MS0 run on Ga1 Li1 Pt1 (space group P6_3/mmc) finished: density of states within about 0.2 eV of the Fermi energy = 0.309 states/eV per atom
PBEsol run on Ge4PbC3 (space group P3m1), on the lattice of Ge4SnC3 (remark: without LO-TO splitting) finished: highest Γ-point phonon frequency = 838 cm^-1
PBEsol run on Cd1 F6 Sc1 Tl1 (space group P312) finished: compression modulus = 31 GPa
PBEsol run on Ag2 Al1 Pd2 (space group I4/mmm) finished: ρ0λ within the basal plane = 13.30 10⁻¹⁶ Ω m², out-of-plane (c-axis) ρλ product = 10.45 10⁻¹⁶ Ω m², isotropic Poisson ratio (VRH) = 0.344, aggregate compressional wave velocity VP = 4.648 km/s, aggregate shear-wave velocity VS = 2.266 km/s, θD from elastic constants = 306.4 K
LDA run on La1 Ni1 (space group R-3m) finished: density of states within about 0.2 eV of the Fermi energy = 1.184 states/eV per atom, average Fermi velocity = 2.470 10⁵ m/s
r2SCAN run on O2 Sb1 Y2 (space group I4/mmm), on the lattice of Y2BiO2 finished: calculated band gap = 0.00 eV
PBEsol run on PtPdSi4 (space group P4/mmm), at 5 GPa finished: calculated band gap = 0.00 eV
PET-OMAD-S (machine-learned potential) run on Se1 Te1 Zn2 (space group R-3m) finished: compression modulus = 68 GPa